compound, system, theory, remark, minimum In-H distance [Å], In–P interatomic distance [Å]
gaseous InH3(PMe3)⁻, "doublet, in loosely held pieces, anion of: trihydrido(trimethylphosphine)indium", ωB97X-D3(BJ), the ion is at best metastable, 1.787, 4.980